Simulation summary

One H2O molecule in amorphous ZrSiO4 (at one cell's bottleneck, in a ring of 2 Zr, 4 Si and 6 O atoms, centred 2.05 Å from the nearest atom of the undisturbed glass, closest contact H to O 1.90 Å) was studied in transition-state theory on r2SCAN+rVV10 (remark: not checked against measurements; a learned potential made the glass; bonds of the glass change; for the intact gas, which may also react with the glass; one of the path's saddles is unconfirmed, so the barrier may be too low; a lower path may be missing; uncertain by an order of magnitude or more; a real film may be far more permeable), where its log₁₀[P/(mol m⁻¹ s⁻¹ Pa⁻¹)] (that cell, dilute gas, 200 °C) equals -19.5, its log₁₀[P/(mol m⁻¹ s⁻¹ Pa⁻¹)] (that cell, dilute gas, 400 °C) equals -18.3 and its log₁₀[P/(mol m⁻¹ s⁻¹ Pa⁻¹)] (that cell, dilute gas, 900 °C) equals -16.9.
One triplet O2 molecule in amorphous HfO2 was studied in transition-state theory on rev-vdW-DF2 on r2SCAN+rVV10 geometries (remark: not checked against measurements; a learned potential made the glass; the search can miss sites where the gas takes an electron or reacts; for the intact gas, which may also react with the glass; may be too low, as a cell with no path isn't counted; uncertain by an order of magnitude or more; a real film may be far more permeable; in some cells the gas only turns or shifts at the saddle, or the gas is partly an ion, which semilocal DFT favours, or some of the gas's spin passes to the glass, or a lower path may be missing, or the top is approximate, as no saddle converged), where its base-10 logarithm of the dilute-gas permeability P in mol/(m s Pa) at 25 °C, median across 4 cells equals -73.9, its base-10 logarithm of the dilute-gas permeability P in mol/(m s Pa) at 200 °C, median across 4 cells equals -52.4 and its base-10 logarithm of the dilute-gas permeability P in mol/(m s Pa) at 400 °C, median across 4 cells equals -41.5.
One HF molecule in organosilicate glass (SiCOH) with CH2 as a quarter of its bridges (modelled as Si32C16O48H32) (at one cell's bottleneck, in a ring of 11 Si, 5 C and 6 O atoms, centred 1.52 Å from the nearest atom of the undisturbed glass, closest contact F to H 2.17 Å) was studied in transition-state theory on r2SCAN+rVV10 (remark: not checked against measurements; the glass is a bond-switching model; may hold only below about 10^2 Pa; uncertain by an order of magnitude or more; a real film may be far more permeable), where its log₁₀[P/(mol m⁻¹ s⁻¹ Pa⁻¹)] (that cell, dilute gas, 25 °C) equals -11.7.
Within transition-state theory on r2SCAN+rVV10, one He atom in amorphous phase of GeSe$_2$ (at one cell's bottleneck, centred 2.58 Å from the nearest atom of the undisturbed glass, closest contact He to Se 2.72 Å) (remark: not checked against measurements; a learned potential made the glass; uncertain by an order of magnitude or more; a real film may be far more permeable) is found to have a log₁₀[P/(mol m⁻¹ s⁻¹ Pa⁻¹)] (that cell, dilute gas, 25 °C) of -18.3, a log₁₀[P/(mol m⁻¹ s⁻¹ Pa⁻¹)] (that cell, dilute gas, 200 °C) of -16.4 and a log₁₀[P/(mol m⁻¹ s⁻¹ Pa⁻¹)] (that cell, dilute gas, 400 °C) of -15.4.